Within r²SCAN, WBeB [P-6m2, no. 187] is found to have a crystal density of 12.21 g/cc, an energy relative to competing phases of 57 meV/atom, a crystal binding energy relative to isolated atoms of 6.27 eV per atom and a density of states at the Fermi level of 0.25 per eV per atom.